Calculated properties

[DFT-PBE] Li2S (space group Pnma, #62): compression modulus = 40 GPa; vs observed: bulk modulus = 137 GPa (anti-PbCl2 type)